Calculated properties

At the DFT-PBEsol level, Tl2Ni3Se4 (Fmmm) (+1.2% shear strain between [010] and [100]) (remark: doubtful: it relaxed to a cell whose proportions differ from the given one's by over 8%) shows an energy relative to the unstrained structure of 0.148 meV per atom and a stress in shear of 0.193 GPa. According to PET-OMat-S (machine-learned potential), Ir2InB (Cmcm) (-0.5% uniaxial strain along [010]) has an energy relative to the unstrained structure of 0.276 meV per atom and a stress along the uniaxial loading direction (positive for tension) of -1.231 GPa. According to DFT-r2SCAN, Nb3CoNi2Si3 (P3m1) (+1% biaxial strain in the (0001) plane) has an energy relative to the unstrained structure of 2.340 meV per atom and an avg. in-plane stress (+ = tension) of 2.670 GPa. At the DFT-PBEsol level, Al5Sb3Te3 (Pmm2) (+0.5% biaxial strain in the (001) plane) shows an energy relative to the unstrained structure of 0.318 meV per atom and an avg. in-plane stress (+ = tension) of 0.337 GPa. According to MACE-MPA-0+D3(BJ) (machine-learned potential), GaAs5Se6Te3 (P3m1) (+1.5% biaxial strain in the (0001) plane) has an energy relative to the unstrained structure of 2.454 meV per atom and an avg. in-plane stress (+ = tension) of 1.086 GPa. At the GFN1-xTB (tight binding) level, Ga2InPAs2 (P3m1) (+1.5% biaxial strain in the (0001) plane) shows an energy relative to the unstrained structure of 3.867 meV per atom and an avg. in-plane stress (+ = tension) of 1.672 GPa. At the SevenNet-l3i5 (machine-learned potential) level, InAl5As3P3 (P3m1) (-1.5% uniaxial strain along [11-20]) shows an energy relative to the unstrained structure of 1.458 meV per atom and a stress along the uniaxial loading direction (positive for tension) of -1.360 GPa. According to PET-OMAD-S (machine-learned potential), Zr4TiMg5 (P4/mmm) (+2% biaxial strain in the (001) plane) has an energy relative to the unstrained structure of 1.809 meV per atom and an avg. in-plane stress (+ = tension) of 0.747 GPa. At the BEEF-vdW level, TiGeSe (P4/nmm) (+1% uniaxial strain along [100], other dimensions held) shows an energy relative to the unstrained structure of 0.962 meV per atom and a stress along the uniaxial loading direction (positive for tension) of 1.895 GPa. According to EAM (force field), FeCoPdNi (P2/m) (-0.5% biaxial strain in the (001) plane) has an energy relative to the unstrained structure of 0.570 meV per atom and an avg. in-plane stress (+ = tension) of -1.527 GPa. According to PET-OMat-S+D3(BJ) (machine-learned potential), MgZn6S6Se (R3m) (+2% biaxial strain in the (0001) plane, other dimensions held) has an energy relative to the unstrained structure of 8.388 meV per atom and an avg. in-plane stress (+ = tension) of 3.146 GPa. At the PET-OMat-S (machine-learned potential) level, Pb4Sn3S7 (Imm2) (-1.5% uniaxial strain along [100]) shows an energy relative to the unstrained structure of 0.934 meV per atom and a stress along the uniaxial loading direction (positive for tension) of -0.752 GPa. At the DFT-PBEsol level, ordered Ba0.5Ca0.5TiO3 (Pmm2) (+2.4% biaxial strain in the (100) plane, other dimensions held) shows an energy relative to the unstrained structure of 10.89 meV per atom and an avg. in-plane stress (+ = tension) of 5.442 GPa. At the BEEF-vdW level, ordered Mg0.25Hg0.75S0.625Se0.375 (P3m1) (-2.4% biaxial strain in the (11-20) plane) shows an energy relative to the unstrained structure of 5.857 meV per atom and an avg. in-plane stress (+ = tension) of -1.361 GPa. According to DFT-r2SCAN, SiSn (Cm) (-0.5% biaxial strain in the (001) plane) has an energy relative to the unstrained structure of 0.611 meV per atom and an avg. in-plane stress (+ = tension) of -0.646 GPa. According to MACE-MPA-0 (machine-learned potential), Nb2C (P-3m1) (+2.25% biaxial strain in the (10-10) plane, other dimensions held) has an energy relative to the unstrained structure of 20.44 meV per atom and an avg. in-plane stress (+ = tension) of 9.602 GPa.